DFT results

crystal	symmetry	method	average In nearest-neighbor distance [Å]	average Ga nearest-neighbor distance [Å]
GaIn₃PdSr	Cm, No. 8	DFT (r2SCAN)	2.830	2.566